DFT results

DFT-PBEsol predicts that a neutral Zn-site vacancy (site 3 of 6) in CdZn3S3Te (space group P3m1, No. 156) (48-atom cell, from the pure elements) has a ΔEf of 3.06 eV.

PET-OMAD-S (machine-learned potential) gives a neutral Se-site vacancy (site 5 of 7) in Cd7HgSe7Te (space group P3m1, No. 156) (48-atom cell, from the pure elements) a ΔEf of 2.74 eV.

rVV10 predicts that a neutral S vacancy (site 4 of 7) in Ta3MoS7Se (space group R3m) (36-atom cell, from the pure elements) has a ΔEf of 2.83 eV.

DFT-r2SCAN gives a neutral H interstitial in Cu7BiO12 (space group Im-3) (40-atom cell, from the pure elements) a ΔEf of -0.85 eV.

DFT-PBEsol gives a neutral Ba vacancy in Ba4CaF10 (space group I4/m) (30-atom cell, from the pure elements) a ΔEf of 13.22 eV.

DFT-HSE06 predicts that a neutral Ga-site vacancy in Ta5GaB2 (space group Fmmm, No. 69) (32-atom cell, from the pure elements) (remark: doubtful: it includes the strain energy of another functional's geometry) has a ΔEf of 4.45 eV.

DFT-HSE06 predicts that a neutral Pd-on-Zr antisite in HfZr2Pd (space group P4/mmm) (32-atom cell, from the pure elements) (remark: doubtful: it includes the strain energy of another functional's geometry) has a ΔEf of -0.68 eV.

DFT (LDA) predicts that a neutral La-site vacancy in LaYGa2Al2 (space group P-3m1, No. 164) (24-atom cell, from the pure elements) (remark: doubtful: it includes the strain energy of another functional's geometry) has a ΔEf of 4.30 eV.

DFT-r2SCAN predicts that a neutral N-site vacancy (site 2 of 2) in Ti8CN4 (space group R-3m, No. 166) (26-atom cell, from the pure elements) has a ΔEf of 4.67 eV.

DFT-PBEsol predicts that neutral Al on the In site in La6In2Al (space group P31m, No. 157) (27-atom cell, from the pure elements) has a ΔEf of 0.43 eV.

DFT-r2SCAN gives a neutral B interstitial in Rh7Ga (space group Fm-3m) (32-atom cell, Ga-rich) (remark: doubtful) a ΔEf of 0.27 eV.

rev-vdW-DF2 predicts that neutral Te on the Se site (site 4 of 6) in Hf4SSe6Te (space group Cm, No. 8) (36-atom cell, from the pure elements) (remark: doubtful: it includes the strain energy of another functional's geometry) has a ΔEf of 0.84 eV.